Calculated properties

We ran AM05 on a neutral Ga-site vacancy (V(Ga)) (site 3 of 3) in Ga3AlO6 (No. 146) (40-atom cell) and found that its net spin moment of the cell is 3 μB and its largest spin moment on one atom is 0.451 μB.
When a two-dimensional crystal of ZnAl2P2I2 is calculated with optB88-vdW (remark: doubtful), the ionization energy is 5.2 eV.
When the (11-20) surface plane of NbMoN2 (No. 187) (8.7 Å film) is calculated with DFT-PBEsol, the mean distance to the nearest neighbour is 2.100 Å, the distance between the film's outermost nuclei is 7.135 Å and the shortest distance between two atoms is 2.004 Å.
When LiC (No. 71) is calculated with r2SCAN+D3(BJ), the mean electronic relative permittivity is 3.138 and the long-wavelength refractive index (mean over directions) is 1.772.